Calculated properties

Within DFT-PBEsol, a neutral Ge vacancy (site 3 of 4) in SnGe [P3m1] (32-atom cell, Ge-rich) (remark: doubtful: it includes the strain energy of another functional's geometry) is found to have a defect formation energy of 0.94 eV.

Within DFT-r2SCAN, Ga4In4AsP7 [Pm, monoclinic] is found to have a reciprocal of the direction-averaged inverse hole effective mass of 0.188 m₀ and an InGaAs2–InGaP2 mixing energy (Amm2 endmembers as reference) of 0.761 meV atom⁻¹.

A sheet of As4S3Se3 [Cm] (1 layer) was studied in PBEsol+D3(BJ), where its ionization energy equals 5.30 eV.

The (010) facet of Sb4Se3Te3 [C2/m, monoclinic] (4.1 Å thick layer) was studied in PBEsol+D3(BJ) (remark: doubtful: it includes the strain energy of another functional's geometry), where its surface energy σ equals 0.51 J m⁻².

A thin (100)-oriented layer of ZnSrPF (≈8 Å thick, Zn → Mg substitution at the outermost Zn sites) was studied in DFT-PBE, where its mean nearest-neighbor separation equals 2.411 Å, its thickness excluding van der Waals radii equals 6.371 Å and its nearest-neighbor distance between a substituted site and the rest of the film equals 2.409 Å.

Within WC, the (110) facet of BNbO4 [I4_1/amd, tetragonal] (8.7 Å thick layer) is found to have a surface energy σ of 1.57 J m⁻².

Within SevenNet-l3i5 (machine-learned potential), Nb3TaO10 [Cm, monoclinic] (remark: doubtful: the cell and its end members may not have kept one structure) is found to have a Ta2O5–Nb2O5 mixing energy (Cmmm endmembers as reference) of -0.703 meV atom⁻¹.

The (10-11) surface of Ag4Al [R-3m] (5.0 Å film) was studied in DFT-PBEsol, where its work function Φ equals 4.40 eV.

The (100) facet of Ga3AsSb2 [Imm2, orthorhombic] (8.4 Å thick layer) was studied in RPBE, where its electron affinity (EA) equals 3.78 eV.

A (010) film of TaWMo (about 14 Å thick (on the ordered crystal's own axes)) was studied in DFT-PBEsol, where its D(E) averaged from about 0.2 eV below to about 0.2 eV above E_F equals 0.652 states/eV per atom.

B(C) in TaCr3CN3 [P3m1, trigonal] (sublattice concentration 1/4) was studied in DFT-r2SCAN, where its energy of substitution equals 0.69 eV.

Within DFT-PBEsol, neutral V(Cu) (site 2 of 4) in Cu2AuI3 [P3m1, trigonal] (supercell size: 36 atoms) (remark: doubtful) is found to have a net spin magnetic moment per cell of 0.480 μB and a maximum local spin moment of 0.052 μB.

Within DFT-PBE, the (010) facet of HgPb3SeTe3 [Amm2, orthorhombic] (18.2 Å thick layer) is found to have an ionization energy of 4.50 eV.

The (11-20) facet of YLaO3 [P3m1, trigonal] (7.6 Å thick layer) was studied in HSE06@PBE, where its calculated lowest direct bandgap equals 4.569 eV.

The (010) surface of VSi [Amm2] (6.0 Å film) was studied in revPBE, where its work function Φ equals 3.91 eV.

Neutral Cu(i) in SnSi3 [R3m, rhombohedral] (in the silicon-rich limit, using a cell of 28 atoms) was studied in AM05, where its defect formation energy equals 1.07 eV.